Computed values

Au3Ag (space group I4/mmm), (100) surface, 4.1 Å film by PBEsol -> E_surf 1.2 J/m2